Computed values

[N12] HfPd4Zn5 (space group P4/mmm), (101) surface, 12.1 Å film: vacuum work function = 3.96 eV
[DFT (r2SCAN)] Bi3Se3O (space group P63/m), (0001) surface, 9.0 Å film: vacuum work function = 4.13 eV
[DFT-PBEsol] intermetallic Mg2Au3Bi (space group P4/mmm), (110) facet, 7.1 Å thick film: vacuum work function = 4.16 eV
[DFT-PBEsol] Cu3Si (space group Pm-3m), (111) surface, 4.2 Å film: vacuum work function = 4.76 eV